First-principles data

Formula, Symmetry, Method, Total magnetic moment per atom [μB/atom]
rock-salt sodium fluoride, -, DFT-PBE, 0.00
KNaSiF6, F-43m, DFT-PBE, 0.00
LaMgCu, P-62m, DFT-PBE, 0.00
NiPdPt, Imm2, DFT-PBE, 0.51
CsAg2GaF6, R3, r²SCAN+rVV10, 0.00
SrMgSn, Pnma, DFT-PBE, 0.00
Ti5NbCo2, P-4m2, DFT-PBE, 0.00
Ba3Au2H8, I4/mmm, DFT-r2SCAN, 0.00
KCrSnO4, Pm, r²SCAN+U, 0.00
CeWFeB6, Imm2, DFT-r2SCAN, 0.00
europium hydride chloride, R-3m, DFT-PBE, 2.33
NH4H2PBr2, C2/m, r²SCAN+D4, 0.00